Crystal & Symmetry & System & Method & Remark & Transition level above valence band (+2/0) [eV] & Transition level below conduction band (+2/0) [eV] \\
\hline
Ge3TeSe2 & P3m1 & Te on Ge's site, site 1b at 1/3 2/3 0.32 & HSE06 & further charges may be stable & 0.28 & 0.42 \\